Simulation summary

amorphous InGaZnO4, O atom (bonded to 1 In and 2 Ga; 4.00 Å from the defect) at an O vacancy holding two H (charge 0; as two H on metals; the missing O was bonded to 2 In and 1 Zn; nearest metals In at 2.0 Å, In at 2.4 Å, Zn at 3.2 Å, Ga at 3.3 Å and Ga at 3.6 Å) by HSE06 on r²SCAN geometries (remark: such values missed their lab check; a learned potential made the glass) -> quadrupole coupling C_Q of ¹⁷O 5.45 MHz